Simulation summary

When Ge (001) (8.5 Å film, hydrogen-capped) is calculated with revPBE+D3(BJ) (remark: doubtful: it includes the strain energy of another functional's geometry), the surface energy referenced to the bulk and molecular H2 is 0.971 J/m2. When zinc-blende Si0.5Ge0.5 (110) (15.8 Å film, hydrogen-capped) is calculated with PET-OMat-S (machine-learned potential), the surface energy referenced to the bulk and molecular H2 is 0.156 J/m2. When 3C-SiC (110) (9.2 Å film, hydrogen-capped) is calculated with rSCAN (remark: doubtful: it includes the strain energy of another functional's geometry), the surface energy referenced to the bulk and molecular H2 is -0.089 J/m2.